Calculated properties

sublimation Na3(C7H18NSi)3(s) → Na3(C7H18NSi)3(g) (C7H18NSi has SMILES CC(C)(C)[N-][Si](C)(C)C), molecular crystal, sp. gr. P-1, Z_prim = 2, one ordered configuration of the disordered crystal | r²SCAN-D4//rev-vdW-DF2 (remark: the same calculation in rev-vdW-DF2 missed its lab check on differences between like compounds) | electronic sublimation energy (no vibrational corrections): 153.5 kJ/mol | heat of sublimation at 298 K (approximated as static energy − 2RT): 148.6 kJ/mol | van der Waals (D4) contribution to the static-lattice sublimation energy: 96.1 kJ/mol
solid Au(C12H27P)(C6H9) (C12H27P has SMILES CC(C)(C)P(C(C)(C)C)C(C)(C)C, C6H9 has SMILES [C-]#CC(C)(C)C), molecular crystal, C₂ᵥ⁹ (Pna2₁), Z = 4 | r²SCAN-D4//rev-vdW-DF2 (remark: the same calculation in rev-vdW-DF2 missed its lab check on differences between like compounds) | electronic sublimation energy (no vibrational corrections): 132.8 kJ/mol | Δ_subH at 298 K: 129.5 kJ/mol | van der Waals (D4) contribution to the static-lattice sublimation energy: 82.9 kJ/mol
sublimation Ti2(C11H17)2F6(s) → Ti2(C11H17)2F6(g) (C11H17 has SMILES CCc1c(C)c(C)[c-](C)c1C), crystalline molecular solid, P21/c symmetry, primitive-cell Z = 8 | r²SCAN-D4//rev-vdW-DF2 (remark: the same calculation in rev-vdW-DF2 missed its lab check on differences between like compounds) | electronic sublimation energy (no vibrational corrections): 138.4 kJ/mol | heat of sublimation at 298 K (approximated as static energy − 2RT): 133.4 kJ/mol | van der Waals (D4) contribution to the static-lattice sublimation energy: 84.7 kJ/mol
solid C12H36ClN2SbSi4 (SMILES C[Si](C)(C)[N]([Sb]([Cl])[N]([Si](C)(C)C)[Si](C)(C)C)[Si](C)(C)C), crystalline molecular solid, P21/c symmetry, primitive-cell Z = 4 | r²SCAN-D4//rev-vdW-DF2 (remark: the same calculation in rev-vdW-DF2 missed its lab check on differences between like compounds) | electronic sublimation energy (no vibrational corrections): 107.7 kJ/mol | heat of sublimation at 298 K (approximated as static energy − 2RT): 102.8 kJ/mol | van der Waals (D4) contribution to the static-lattice sublimation energy: 82.2 kJ/mol
sublimation 1/2 Hf2(acac)2(OiPr)6(s) → HfC14H28O5(g), 1-formula-unit primitive cell of a hypothetical P-1 molecular crystal, packed as in the analogous Zr compound | PBE0-D4//rev-vdW-DF2 (remark: the same calculation in rev-vdW-DF2 missed its lab check on differences between like compounds) | electronic sublimation energy (no vibrational corrections): 156.3 kJ/mol | Δ_subH at 298 K: 152.4 kJ/mol
solid C10H14GeN2 (SMILES CC(C)(C)[N]1[Ge][NH]c2ccccc21), crystalline molecular solid, P-1 symmetry, primitive-cell Z = 16 | r²SCAN-D4//rev-vdW-DF2 (remark: the same calculation in rev-vdW-DF2 missed its lab check on differences between like compounds) | electronic sublimation energy (no vibrational corrections): 97.4 kJ/mol | heat of sublimation at 298 K (approximated as static energy − 2RT): 92.5 kJ/mol | van der Waals (D4) contribution to the static-lattice sublimation energy: 57.9 kJ/mol